Q: What does r²SCAN give for Ca4GeAs in P4/mmm (on the lattice of Ca4SnAs)?
A: The mean distance to the nearest neighbour is 3.135 Å and the mean distance from the Ge site to its 8 nearest neighbours is 3.131 Å.